Simulation summary

[hybrid DFT (HSE06)] Lu(BF4)F2 (space group #82): calculated direct gap E_g^dir = 10.30 eV
[hybrid DFT (HSE06)] half-Heusler VFeSb: calculated bandgap energy = 0.00 eV
[Slack's formula on r2SCAN+rVV10's elastic constants] NaPt2AlO6 (space group #12): lattice thermal conductivity at 300 K from the Slack model = 3.3 W m⁻¹ K⁻¹
[r2SCANh] Li5O(O2)F (space group #156): E_form = -1.99 eV/atom
[DFT (r2SCAN)] CaMnNi2P2 (space group #164): E_form = -0.82 eV/atom
[r2SCAN+rVV10] TlBa2GdTe4 (space group #42): density = 6.07 g/cm³, cohesive energy = 4.22 eV/atom
[DFT (r2SCAN)] CsRuWO6 (space group Imma): volume per atom = 14.9 Å^3/atom
[DFT (r2SCAN)] Ir2Pt2B (space group #194): magnetization M = 0.00 μ_B/atom
[DFT (r2SCAN)] CaAl4 (space group I4/mmm): volume per atom = 21.0 Å^3/atom
[DFT (r2SCAN)] Cs2SnI2Cl2 (space group #139): magnetization M = 0.00 μ_B/atom
[DFT (PBE)] Fe2C (space group P42/mnm): density = 7.09 g/cm³, formation energy ΔE_cp relative to the most competing phases = 94 meV/atom, cohesive energy = 5.80 eV/atom, total DOS at the Fermi energy = 1.06 per eV per atom; vs experiment: Fe2C (phase not stated): density 7.185 g/cm³ (X-ray)
[DFT (r2SCAN)] NiSn2 (space group #225): volume per atom = 20.1 Å^3/atom
[DFT (r2SCAN)] Cs4MnS4 (space group #2): calculated direct gap E_g^dir = 1.83 eV
[DFT (r2SCAN)] RbScF4 (space group #127): clamped-ion permittivity ε_∞ computed with the r2SCAN functional = 2.17
[DFT (r2SCAN)] Sr2RhGa3 (space group #191): density = 5.39 g/cm³, cohesive energy = 3.44 eV/atom, total DOS at the Fermi energy = 0.73 per eV per atom
[HSEsol] Cs2RbI3 (space group #164): calculated bandgap energy = 4.66 eV